Calculated properties

rock-salt SnSe (Fm-3m), Ti substituting for Sn, 1 in 16 by MACE-MPA-0 (machine-learned potential) → substitution energy -0.84 eV
CsPbSe$_3$ (cesium lead selenide) (P$\bar{1}$) by MGGAC (remark: doubtful) → hole mass (harmonic mean over directions) 0.875 m_e
NbW$_2$ intermetallic (Cmmm), (100)-oriented surface, 4.8 Å film by HSE06 → theoretical band gap 0.00 eV
tilasite (CaMgAsO$_4$F), substitutional Bi on the Ca site, 1 in 4 by r²SCAN → substitution energy 6.83 eV
TaPt$_{14}$Cu intermetallic (P4/mmm), substitutional Al on the Pt site (site 5 of 5), 7.14% Al by r²SCAN → density of states within about 0.4 eV of the Fermi level 0.777 states/eV per atom
LaGa$_2$Si$_2$ (lanthanum gallium silicide) (P$\bar{3}$m1), (11$\bar{2}$0)-oriented surface, 12.8 Å film by PBEsol → surface energy 0.98 J/m2
CrFeIr$_6$ intermetallic (Pmma) by PBEsol (remark: not the ground state) → density of states within about 0.4 eV of the Fermi level 0.987 states/eV per atom, spin polarisation near the Fermi level 10.51 %, largest spin moment on one atom 2.579 μB
Co$_6$HfZr$_2$Si$_6$ (cobalt hafnium zirconium silicide) (Fmmm) by r2SCAN-L → density of states within about 0.4 eV of the Fermi level 0.554 states/eV per atom
Sc$_3$Pd$_2$Zn intermetallic (P4/mmm), (110)-oriented surface, 9.3 Å film by HSE06 (remark: doubtful: it includes the strain energy of another functional's geometry) → surface energy 1.32 J/m2
MgLaNO (Pca2$_1$), substitutional Ga on the Mg site, 1 in 8 by MACE-MPA-0 (machine-learned potential) → substitution energy 1.79 eV
NiAs-type CoS (P63/mmc), (10-10) surface, 8.6 Å film by LDA (remark: doubtful: it includes the strain energy of another functional's geometry) → surface energy 0.83 J/m2
L21 MnCo$_2$Ge, substitutional In on the Mn site, 1 in 8 by PBEsol+DMFT → largest lasting moment of a d shell in the paramagnet 3.393 μB, largest instantaneous moment of a d shell 3.575 μB
HfTa4Si3 (I4/mcm) by PET-OMat-S (machine-learned potential) (remark: without LO-TO splitting) → top optical phonon 407 cm-1
Pb$_3$SnS$_4$ (lead tin sulfide) (Pm), substitutional Bi on the Sn site, 1 in 4 by HSE06 (remark: doubtful: it includes the strain energy of another functional's geometry) → substitution energy 0.91 eV
SrCuGaSi2 (I-4m2) by r2SCAN+D4 → density of states within about 0.4 eV of the Fermi level 0.182 states/eV per atom
Tl4InBr5 (I4/m), (110) surface, 22.0 Å film by HISS+SOC → theoretical smallest direct gap 2.674 eV